formula & case & theory & remark & result \\
\hline
monoclinic ZrO₂ & Sc_{Zr}-V_{O} complex, charge +2, spin 1/2, on the O site with 3 Zr at a mean 2.09 Å, about C1 symmetry, nucleus: O with 1 Sc at 2.17 Å and 2 Zr at 2.22 to 2.36 Å, with the most spin & r2SCAN on HSE06 geometries & - & CQ(¹⁷O) -11.6 MHz; Voronoi spin population of the atom 0.695 electrons \\
thermal ALD of CuAl2 on Al-terminated θ-CuAl2(001) from Cu(P(CH3)3)(acac), then Al(CH3)3, then H2 & doses: 10 Pa for 2 s then 100 Pa for 10 s then 100 Pa for 10 s, with 5 s purges, acac: acetylacetonate & a mean-field microkinetic model on optB88-vdW//rev-vdW-DF2 (worse than guessing on published processes) & this model missed its lab check; the precursor already loosens a ligand as it lands; the model has no sink for the precursor's carbon, so any that stays limits growth; saturation is unsure, as dense layers rebuild the surface; no growth of CuAl2, with solid Al2O3 favoured; that may be false, as this functional puts deposition too far uphill & net number of Al atoms deposited per unit area per cycle at 200 °C -0.046 atoms/nm²; net number of Cu atoms deposited per unit area per cycle at 200 °C -0.020 atoms/nm² \\